At the GGA-PBEsol level, a neutral Al-on-Ni antisite (site 1 of 3) in CoNi3Al2 (space group P4mm) (24-atom cell) shows a near-Fermi-level density of states (DOS, window half-width ≈ 0.4 eV) of 0.957 states/eV per atom, a near-EF spin polarization of -16.99 % and a maximum local spin moment of 0.414 μB.

According to MS-PBEl, BaNi4O8 (space group R-3m) has a near-Fermi-level density of states (DOS, window half-width ≈ 0.4 eV) of 0.496 states/eV per atom, a near-EF spin polarization of 80.95 % and a maximum local spin moment of 1.084 μB.

At the vdW-DF2 level, Ba2AuZn3 (space group Fmmm) shows a near-Fermi-level density of states (DOS, window half-width ≈ 0.4 eV) of 0.736 states/eV per atom.

According to r2SCAN meta-GGA, ScZr5Zn4 (space group P4/mmm) has a near-Fermi-level density of states (DOS, window half-width ≈ 0.4 eV) of 0.737 states/eV per atom.

According to r²SCAN+SOC, the point defect P_N in Ta3Ga2N (space group P4_132) (x_P = 12.5%) (remark: doubtful: the average over energy may be far from the value at the Fermi level itself, and can even change the other way) has a near-Fermi-level density of states (DOS, window half-width ≈ 0.4 eV) of 0.390 states/eV per atom.

At the r2SCAN meta-GGA level, the neutral point defect V_Co (next to 11 Co and 1 Rh) in RhCo8 (space group I4/mmm) (27-atom simulation cell) shows a near-Fermi-level density of states (DOS, window half-width ≈ 0.4 eV) of 0.792 states/eV per atom, a near-EF spin polarization of -61.73 %, a M_tot per cell of 45.94 μB and a maximum local spin moment of 2.027 μB.

According to BEEF-vdW, ScZr3Sn2 (space group P-4m2) has a near-Fermi-level density of states (DOS, window half-width ≈ 0.4 eV) of 0.902 states/eV per atom.

At the GGA-PBEsol level, the point defect Na_Cd in CdO (space group Fm-3m) (x_Na = 12.5%) shows a near-Fermi-level density of states (DOS, window half-width ≈ 0.4 eV) of 0.546 states/eV per atom.

According to HSE06 hybrid DFT, the neutral point defect V_Sn in TiNb2Sn (space group P4_2/mmc) (32-atom simulation cell) (remark: doubtful: the average over energy may be far from the value at the Fermi level itself, and can even change the other way) has a near-Fermi-level density of states (DOS, window half-width ≈ 0.4 eV) of 0.941 states/eV per atom.

At the r²SCAN+rVV10 level, VW2CN2 (space group P-6m2) shows a near-Fermi-level density of states (DOS, window half-width ≈ 0.4 eV) of 0.355 states/eV per atom.

At the HSE06 hybrid DFT level, the point defect Ga_Sb in filled skutterudite SrRu4Sb12 (1 of 24 replaced) shows a near-Fermi-level density of states (DOS, window half-width ≈ 0.4 eV) of 0.266 states/eV per atom.

At the DFT-LDA level, Cu2PdGeSe4 (space group I-42m) shows a near-Fermi-level density of states (DOS, window half-width ≈ 0.4 eV) of 0.562 states/eV per atom.